Simulation summary

Within GGA-PBE, CdHg2STe2 (P3m1) is found to have a volume of 33.0 Å³/atom. A 2D sheet of Pb3GeS4 was studied in DFT-LDA (remark: doubtful: the cell and its end members may not have kept one structure), where its energy of mixing from PbS and GeS as such sheets equals 28.00 meV/atom. Sn incorporated on the Al sublattice (Sn_Al) (next to 4 N) in Ga4Al2N5P (#156) (substitution level 1/8) was studied in r²SCAN, where its lattice constant a equals 3.291 Å, its lattice constant c equals 16.22 Å, its mean distance from the doped site to its 4 nearest neighbours equals 2.107 Å and its change in volume per atom equals 2.280 %. Within GGA-PBEsol, the (001) surface of AuCuFe2Bi2 (P-4m2) (22.7 Å film) is found to have a magnetic moment of 0.90 μB/atom. Within revTPSS, the (001) surface of Ag4WO4 (I4/mmm) (7.3 Å film) (remark: doubtful: it includes the strain energy of another functional's geometry) is found to have a surface energy of 0.54 J/m2. Si2Te3S (#5) was studied in GGA-PBE, where its formation energy equals -0.17 eV/atom. The (11-20) facet of AlCu (#187) (d_slab = 5.6 Å) was studied in GGA-PBEsol, where its density of states within about 0.2 eV of the Fermi level equals 0.422 states/eV per atom. Gd2O3 (#167) was studied in GGA-PBEsol, where its magnetic moment equals 2.80 μB/atom. Within PET-OMAD-S (machine-learned potential), Ca3Hg3As2P (P-62m) (remark: doubtful: the cell and its end members may not have kept one structure) is found to have an energy of mixing from CaHgAs and CaHgP in the P-62m structure of 0.096 meV/atom. Within r2SCAN+rVV10, TaAsP (#12) (remark: doubtful: it includes the strain energy of another functional's geometry) is found to have a formation energy of -0.64 eV/atom. Within GGA-PBE, Rb2CdICl3 (Immm) is found to have a formation energy of -1.52 eV/atom. Within GGA-PBE, a neutral missing As atom (v_As) in Li6SbAs (#166) (simulation box of 32 atoms) is found to have a largest spin moment on one atom of 0.015 μB. Within DFT-LDA, Hg substituting for Al (next to 3 Ni) in NiCuAl4 (P3m1) (1 in 16) (remark: doubtful: it includes the strain energy of another functional's geometry) is found to have a substitution energy of 0.86 eV. Within GGA-PBE, the (100) surface of KLaHf2O6 (I-42m) (8.5 Å film) is found to have an electron affinity of 1.99 eV. The (010) facet of C54 TiGe2 (d_slab = 4.3 Å) was studied in r²SCAN, where its surface energy equals 1.42 J/m2. The (010) facet of AuAl (#11) (d_slab = 5.2 Å) was studied in PET-OMat-S (machine-learned potential), where its surface energy equals 0.95 J/m2. The (11-20) surface of In3PSb2 (P3m1) (6.7 Å film) was studied in GGA-PBE, where its ionization potential equals 4.68 eV. Within GGA-PBEsol, the (100) facet of TaNbAsP (#44) (d_slab = 8.4 Å) is found to have a mean distance to the nearest neighbour of 2.482 Å, a distance between the film's outermost nuclei of 6.992 Å and a shortest distance between two atoms of 2.352 Å. SnGeSiN4 (#11) was studied in GGA-PBE, where its hole mass (harmonic mean over directions) equals 1.493 m_e. Within r²SCAN, NbW3S7Se (#156) is found to have a density of states within about 0.4 eV of the Fermi level of 0.202 states/eV per atom. Pb incorporated on the Sb sublattice (Pb_Sb) (3-fold site) in Sb2SSeI2 (#11) (substitution level 1/8) was studied in PBE+D3 (remark: doubtful: it includes the strain energy of another functional's geometry), where its substitution energy equals 0.11 eV. Within GGA-PBE, neutral Li in an interstitial position (Li_i) in BaSrTi2O6 (#99) (simulation box of 30 atoms) is found to have a largest shift of a host atom of 0.459 Å. The (010) facet of Nb2O5 (#59) (d_slab = 6.4 Å) was studied in GGA-PBE, where its ionization potential equals 5.79 eV. When Nb2O5 (phase not stated) is measured, the ionisation energy is 7.79 eV. A neutral missing Ag atom (v_Ag) in AgHF2 (#166) (52-atom supercell, referenced to the pure elements) was studied in r²SCAN (remark: doubtful: it includes the strain energy of another functional's geometry), where its formation energy equals 0.92 eV. The (11-20) surface of InGaSbAs (P3m1) (4.4 Å film) was studied in GGA-PBE, where its mean distance to the nearest neighbour equals 2.541 Å, its distance between the film's outermost nuclei equals 2.791 Å and its shortest distance between two atoms equals 2.454 Å. Neutral Ge on the Si site (Ge_Si) in Ge5Si (#156) (Si-rich case, periodic cell with 24 atoms) was studied in GGA-PBEsol (remark: doubtful), where its formation energy equals -0.08 eV. Hg incorporated on the Al sublattice (Hg_Al) (next to 8 Al, 1 Nb and 3 Ta) in TaNbAl6 (#12) (substitution level 1/18) was studied in GGA-PBEsol, where its density of states within about 0.4 eV of the Fermi level equals 0.221 states/eV per atom. Within RPBE, CdZn4S5 (#160) is found to have a hole mass (harmonic mean over directions) of 0.577 m_e. Mg3Zn2O5 (C2/m) was studied in GGA-PBE, where its electron effective mass equals 0.28 m_e. Within SevenNet-l3i5 (machine-learned potential), a neutral missing Si atom (v_Si) (site 8 of 8) in GeSi8C3 (#156) (36-atom supercell, referenced to the pure elements) (remark: doubtful: it relaxed to a cell whose proportions differ from the given one's by over 8%) is found to have a formation energy of -0.18 eV. CsNa3 (#123) was studied in GGA-PBEsol, where its density of states within about 0.4 eV of the Fermi level equals 0.699 states/eV per atom and its highest zone-centre vibration of the computed cell equals 112.2 cm⁻¹. CaMgC4 (#8) was studied in PBE0@PBE, where its computed widest gap near the Fermi level equals 4.120 eV and its computed gap between filled and empty levels equals 4.120 eV.